Calculated properties

When Si(110), with one H on each top Si atom is calculated with HSE06//r²SCAN+rVV10 (remark: a thin slab's edges, which may be those of its other face), the VBM vs. vacuum is -5.05 eV and the CBM vs. vacuum is -3.41 eV.
When α-quartz SiO2(0001) with 9.7 geminal silanols per nm² is calculated with r²SCAN+rVV10 (remark: a thin slab's edges, which may be those of its other face), the VBM vs. vacuum is -8.37 eV and the CBM vs. vacuum is -1.91 eV.
We ran r²SCAN+rVV10 + spin-orbit coupling on free-standing monolayer 1T-SnSe2 (remark: such values missed their lab check) and found that its valence band maximum vs. vacuum is -6.29 eV.
When Ge(100)-(2×1), with one OH and one H on each dimer, and every OH on the same side of the row is calculated with HSE06//r²SCAN+rVV10 (remark: a thin slab's edges, which may be those of its other face), the VBM vs. vacuum is -5.28 eV and the CBM vs. vacuum is -3.57 eV.